Calculated properties

At the r²SCAN+rVV10 level, C8H12CuN4O6V2 (P21/c) shows a minimum C–H interatomic distance of 1.08 Å, a minimum C–N interatomic distance of 1.33 Å, a minimum V–O interatomic distance of 1.61 Å and a minimum Cu–O interatomic distance of 1.90 Å.

At the r2SCAN level, Ni7 Pd1 (P-6m2, No. 187) shows a Ni–Ni nearest-neighbor distance of 2.43 Å and a minimum Ni–Pd interatomic distance of 2.49 Å.